Relaxed structures from a DFT study of CO on Se's site in free-standing monolayer 2H-WSe2

They can include metastable forms and reference structures, such as a clean host or a free molecule. Learned potentials proposed many of the starting structures, and made any amorphous part.

A slab (COSe71W36, charge -2, net moment 2 μB), relaxed in r2SCAN+rVV10:
109
Lattice="19.7951 0 0 -9.8975 17.143 0 0 0 19" pbc="T T F"
Se -0.001 1.903 7.387
Se 3.317 1.894 7.496
Se 16.483 1.9 7.496
Se -1.65 4.757 7.522
Se 1.65 4.781 7.497
Se 4.952 4.763 7.547
Se -0.003 7.626 7.546
Se -8.252 16.191 7.521
Se -4.943 16.183 7.545
Se 4.939 16.184 7.545
Se 8.239 16.181 7.495
Se 6.602 1.903 7.557
Se 9.899 1.905 7.571
Se 13.197 1.905 7.558
Se 8.251 4.761 7.571
Se 11.55 4.761 7.575
Se 14.85 4.759 7.556
Se -3.298 7.618 7.56
Se 3.3 7.621 7.557
Se 6.6 7.621 7.571
Se 9.901 7.62 7.577
Se 13.199 7.62 7.575
Se -4.948 10.475 7.579
Se -1.651 10.476 7.57
Se 1.649 10.476 7.569
Se 4.95 10.476 7.571
Se 8.249 10.477 7.575
Se 11.549 10.476 7.575
Se -6.598 13.334 7.56
Se -3.299 13.33 7.569
Se -0.001 13.332 7.571
Se 3.295 13.33 7.564
Se 6.6 13.332 7.558
Se 9.898 13.336 7.555
Se -1.649 16.188 7.569
Se 1.645 16.188 7.565
W -0.043 0.078 9.128
W -1.602 2.779 9.128
W 1.602 2.828 9.11
W 3.295 0.016 9.181
W 6.589 -0.001 9.219
W 9.9 0 9.23
W 13.198 0.001 9.217
W 16.514 0.009 9.173
W 14.872 2.844 9.205
W 4.927 2.852 9.197
W 8.243 2.853 9.229
W 11.554 2.851 9.231
W -3.284 5.701 9.205
W 0.013 5.701 9.182
W 3.284 5.697 9.198
W 6.594 5.711 9.224
W 9.897 5.714 9.236
W 13.208 5.711 9.23
W -4.942 8.562 9.235
W -1.647 8.564 9.223
W 1.645 8.562 9.22
W 4.943 8.568 9.229
W 8.248 8.57 9.236
W 11.55 8.572 9.239
W -6.602 11.438 9.234
W -3.295 11.43 9.235
W -0.003 11.427 9.232
W 3.301 11.429 9.23
W 6.598 11.437 9.23
W 9.901 11.439 9.229
W -8.252 14.304 9.204
W -4.953 14.291 9.222
W -1.652 14.283 9.232
W 1.65 14.285 9.229
W 4.951 14.285 9.217
W 8.25 14.313 9.204
C 0.073 1.943 10.378
Se 3.219 1.917 10.832
Se 16.574 1.896 10.844
Se -1.612 4.676 10.822
Se 1.621 4.683 10.832
Se -8.302 16.264 10.822
Se 8.281 16.261 10.845
Se 6.569 1.906 10.876
Se 9.898 1.904 10.892
Se 13.225 1.903 10.88
Se 4.927 4.748 10.868
Se 14.875 4.744 10.874
Se 8.239 4.757 10.891
Se 11.556 4.756 10.892
Se -3.284 7.592 10.886
Se 0.002 7.584 10.871
Se 3.286 7.591 10.877
Se 6.591 7.613 10.891
Se 9.898 7.619 10.899
Se 13.204 7.613 10.896
Se -4.948 10.476 10.893
Se -1.648 10.466 10.893
Se 1.649 10.464 10.888
Se 4.949 10.476 10.891
Se 8.249 10.486 10.892
Se 11.546 10.485 10.896
Se -3.307 13.339 10.893
Se 0.001 13.333 10.893
Se 3.306 13.338 10.888
Se -6.613 13.359 10.885
Se 6.612 13.357 10.879
Se 9.897 13.366 10.873
Se -4.977 16.208 10.87
Se -1.659 16.195 10.887
Se 1.658 16.192 10.888
Se 4.978 16.206 10.859
O 0.016 1.916 11.613

A slab (COSe71W36, charge +1, net moment 1 μB), relaxed in rev-vdW-DF2:
109
Lattice="19.8263 0 0 -9.9132 17.1701 0 0 0 19" pbc="T T F"
Se 0.02 1.919 7.563
Se 16.499 1.905 7.615
Se 8.246 16.198 7.615
Se 3.282 1.927 7.733
Se 6.607 1.907 7.703
Se 9.91 1.91 7.692
Se 13.208 1.91 7.673
Se 1.657 4.741 7.733
Se -1.645 4.785 7.653
Se 4.953 4.767 7.702
Se 8.259 4.771 7.702
Se 11.562 4.774 7.69
Se 14.869 4.779 7.678
Se -3.307 7.631 7.694
Se 0.001 7.634 7.693
Se 3.303 7.63 7.703
Se 6.61 7.629 7.702
Se 9.916 7.633 7.696
Se 13.218 7.634 7.696
Se -4.958 10.492 7.698
Se -1.657 10.49 7.696
Se 1.649 10.491 7.695
Se 4.957 10.489 7.692
Se 8.263 10.488 7.691
Se 11.569 10.491 7.696
Se 3.297 13.346 7.681
Se 6.606 13.345 7.673
Se 9.921 13.349 7.678
Se -6.611 13.352 7.694
Se -3.309 13.352 7.696
Se -0.005 13.352 7.691
Se -8.244 16.215 7.653
Se -4.953 16.215 7.693
Se -1.655 16.214 7.695
Se 1.641 16.214 7.681
Se 4.942 16.208 7.66
W 16.536 0.008 9.309
W 19.803 0.032 9.274
W 18.191 2.826 9.274
W 14.881 2.858 9.34
W 8.264 14.32 9.34
W 9.913 0.001 9.372
W 13.215 -0.001 9.352
W 1.583 2.822 9.429
W 4.966 2.867 9.391
W 8.264 2.861 9.381
W 11.569 2.863 9.368
W -3.288 5.706 9.361
W -0.013 5.72 9.372
W 3.314 5.728 9.391
W 6.605 5.721 9.386
W 9.915 5.726 9.38
W 13.22 5.721 9.37
W -4.956 8.583 9.38
W -1.655 8.579 9.376
W 1.648 8.586 9.38
W 4.958 8.588 9.381
W 8.265 8.585 9.38
W 11.567 8.586 9.38
W -6.61 11.448 9.38
W -3.307 11.445 9.38
W -0.004 11.447 9.376
W 3.305 11.446 9.372
W 6.612 11.449 9.368
W 9.912 11.45 9.37
W -8.268 14.331 9.361
W -4.963 14.31 9.376
W -1.654 14.305 9.376
W 1.653 14.309 9.367
W 4.955 14.306 9.352
W -6.618 17.161 9.372
W -3.306 17.166 9.38
C -0.141 1.827 10.441
Se 3.323 1.886 11.048
Se 13.237 1.904 11.035
Se 16.567 1.901 11
Se -1.632 4.692 11.025
Se 1.642 4.797 11.048
Se 14.881 4.753 11.038
Se 3.31 13.361 11.047
Se 6.616 13.373 11.035
Se 9.905 13.372 11.038
Se 1.661 16.218 11.047
Se 4.98 16.23 11.015
Se -8.319 16.273 11.025
Se 8.277 16.258 11
Se 6.621 1.901 11.066
Se 9.924 1.907 11.056
Se 4.958 4.77 11.08
Se 8.266 4.769 11.063
Se 11.572 4.766 11.056
Se -3.301 7.609 11.054
Se -0.008 7.626 11.06
Se 3.305 7.645 11.066
Se 6.611 7.636 11.064
Se 9.917 7.633 11.064
Se 13.22 7.625 11.06
Se -4.958 10.492 11.063
Se -1.654 10.488 11.059
Se 1.651 10.498 11.059
Se 4.961 10.502 11.056
Se 8.262 10.5 11.056
Se 11.561 10.498 11.06
Se -6.626 13.368 11.054
Se -3.309 13.355 11.059
Se 0.004 13.357 11.056
Se -4.965 16.212 11.06
Se -1.649 16.213 11.059
O 0.523 2.21 11.437
